Computed values

According to DFT-r2SCAN, an O vacancy near the interface of monoclinic HfO2 with its (001) face on amorphous SiO2 (1.7 Å into the monoclinic HfO2 from interface 2, at a site bonded to 3 Hf) (remark: one site in one model; not converged with the cell's size; the same calculation in HSE06 missed its lab check) has an E(+2/+1) − Ev, m-HfO2 of 3.36 eV.